harmonic transition-state theory on rev-vdW-DF2 gives BH2* dissociation to BH* + H* at the (10-11) surface of ruthenium (remark: this method missed its lab check on barriers) a log10(k_1/s⁻¹), forward step, T = 200 °C of 12.3, a log10(k_1/s⁻¹), forward step, T = 300 °C of 12.5, a log10(k_1/s⁻¹), forward step, T = 400 °C of 12.6 and a log10 of the reverse reaction rate per site in s⁻¹ at unit coverages and 300 °C of 8.9.